Within rev-vdW-DF2//r2SCAN+rVV10, the etch step *TiCl2 + HCl(g) → *TiCl2-Cl + H (on 1 O), where Cl is shared with Ti (HCl splitting its H-Cl bond) on chlorinated rutile TiO2(110) (2.6 terminal Cl/nm², 2.6 bridging Cl/nm²) (before the step, one Ti at the site has bonded neighbors O at 1.83, 1.84, 1.96, 2.01 Å and Cl at 2.47, 2.50 Å, simulation cell area 1.15 nm²) (remark: not checked against measurements; includes the strain of a crowded layer; sensitive to the slab's thickness) is found to have a reactant adsorption energy before reaction (negative means binding) of -0.56 eV. Within r2SCAN, decohesion at a (100) layer of palladium atoms substituting for copper in copper in Fm-3m, #225 (palladium sheet concentration 3.92/nm², equivalent to 1 in every 4 primitive planar cells, neutral supercell, split at an interlayer distance of 1.79 Å) is found to have a cohesive stress at a rigid separation of 0.25 Å of 18.3 GPa, a cohesive stress at a rigid separation of 0.45 Å of 23.1 GPa, a cohesive stress at a rigid separation of 0.55 Å of 23.7 GPa, a cohesive stress at a rigid separation of 0.65 Å of 23.3 GPa, a cohesive stress at a rigid separation of 0.9 Å of 20.3 GPa and a cohesive stress at a rigid separation of 1.4 Å of 12.3 GPa. An Al atom (in C4H10AlO; bonded to O and C, and to 2 O of the surface) of the adsorbed product of the step O-H* + AlMe2(OiPr) → O-AlMe(OiPr)* + CH4 on amorphous HfO2 with 6.7 OH per nm² (coverage 0.84 per nm²) was studied in r2SCAN ΔSCF on r2SCAN+rVV10 geometries (remark: its lab check passed, but had no case like this; one small patch, and a learned potential made the glass; its calibration, in a metal, may not carry over; the product may have lower forms), where its BE(Al 2p3/2) relative to E_vac of the surface prior to adsorption (single-line experimental calibration) equals 77.96 eV. An O atom (bonded to 2 In and 2 Zn; to 1 In and 2 Zn without the defect; 2.82 Å from the defect) at an O vacancy holding one H (charge -1; as H on metal; the missing O was bonded to 2 In and 1 Zn; nearest metals In at 1.4 Å, In at 2.0 Å, Zn at 3.1 Å, Zn at 3.2 Å and In at 3.7 Å) in amorphous InZnO_x (In/Zn = 2/1) was studied in r2SCAN (remark: such values missed their lab check; a learned potential made the glass; metals trap two of the electrons, and in HSE06 such forms are almost never as stable as charge +1; includes a lasting rearrangement of the glass), where its ¹⁷O QCC (C_Q) equals -2.35 MHz and its EFG tensor asymmetry equals 0.43.